Simulation summary

Li$_3$NpO$_4$ (#139) by r2SCAN shifted to the HSE06 gap → real part of the refractive index at 589 nm with the electric field perpendicular to c 1.94, refractive index along the c axis at 589 nm 2.07